{"formula": "the reaction COH* → OH* + C* on Si-terminated Mo5Si3(110)", "xc": "optB88-vdW//rev-vdW-DF2", "remark": "not checked against measurements", "reaction energy relative to isolated adsorbed species, without coadsorbate interactions [eV]": -0.33}
{"formula": "NH3* → NH2* + H* on Hf/N-terminated HfN(100)", "xc": "RPBE//rev-vdW-DF2", "remark": "not checked against measurements; the program warned about an electronic state", "reaction energy relative to isolated adsorbed species, without coadsorbate interactions [eV]": -0.46}
{"formula": "the reaction HCl* → Cl* + H* on Al/Ni-terminated NiAl(110) precovered with 8.5 Cl per nm²", "case": "0.94 nm² cell", "xc": "optB88-vdW//rev-vdW-DF2", "remark": "not checked against measurements", "reaction energy relative to isolated adsorbed species, without coadsorbate interactions [eV]": 0.19}
{"formula": "a single Cu adatom at a close-packed step of Ir(100)", "xc": "DFT-PBEsol", "remark": "the same calculation in r2SCAN+rVV10 missed its lab check on barriers", "upper-terrace diffusion barrier (hopping) [eV]": 0.742, "activation energy for adatom hopping along the foot of the step [eV]": 0.626, "step-descent barrier by hopping, from the upper step edge [eV]": 0.955, "excess energy of the hop-down transition state over the terrace-hop transition state [eV]": 0.200}
{"formula": "bare TiN(100)", "case": "reaction MoCp2H2 → MoH2(C5H5)* + C5H5* (MoCp2H2 = bis(cyclopentadienyl)dihydridomolybdenum), 1.16 nm² cell", "xc": "rev-vdW-DF2//r2SCAN+rVV10", "remark": "r2SCAN+rVV10 missed its lab check on barriers; a higher saddle may lie on the way; crowded by its periodic images", "TS energy relative to separated reactants [eV]": -1.67}
{"formula": "amorphous indium gallium zinc oxide with an atomic ratio of In:Ga:Zn = 5:1:6", "case": "In atom (bonded to 6 O at 2.06 to 2.33 Å), defect-free, quenched sample 1", "xc": "r2SCAN with semicore states", "remark": "such values missed their lab check, which had only other elements; a learned potential made the glass", "quadrupole coupling constant C_Q of ¹¹⁵In [MHz]": -181}
{"formula": "wurtzite ZnO with Ca on 41.7% of the cation sites", "case": "stress-free, one quasi-random Zn28Ca20O48 cell", "xc": "r2SCAN+rVV10", "effective coordination number of Zn": 3.9, "average bond length of Zn [Å]": 1.992, "effective coordination number of Ca": 4.2, "average bond length of Ca [Å]": 2.234, "effective coordination number of O": 3.7, "average bond length of O [Å]": 2.060}
{"formula": "amorphous InGaZnO4", "case": "O atom (bonded to 1 In, 1 Ga and 1 Zn; to 1 In, 1 Ga and 2 Zn without the defect; 3.12 Å from the defect) at an O vacancy holding one H (charge +1; as H on metal; the missing O was bonded to 2 In and 1 Zn; nearest metals In at 2.1 Å, In at 2.1 Å, Zn at 2.3 Å, Ga at 2.9 Å and Zn at 3.1 Å)", "xc": "HSE06 on r2SCAN geometries", "remark": "such values missed their lab check; a learned potential made the glass; the structure isn't a minimum in HSE06", "C_Q(¹⁷O) [MHz]": -3.28}